At the r²SCAN level, an O atom (bonded to 2 In, 1 Ga and 1 Zn; to 1 In, 1 Ga and 1 Zn without the defect; 3.98 Å from the defect) at an O vacancy holding one H (charge +1; as H on metal; the missing O was bonded to 1 In, 1 Ga and 2 Zn; nearest metals Ga at 1.9 Å, In at 2.3 Å, Zn at 2.6 Å, Zn at 3.1 Å and In at 3.6 Å) in amorphous InGaZnO4 (remark: not checked against measurements; a learned potential made the glass; includes a lasting rearrangement of the glass; without the cell's charged background, about 0.2 eV higher per unit of positive charge; with the core hole its sign may differ) shows an O 1s binding energy shift in the initial-state approximation, relative to the O mean in the pristine film of -0.24 eV and an O 1s binding energy shift in the initial-state approximation, relative to the same atom without the defect of 0.34 eV.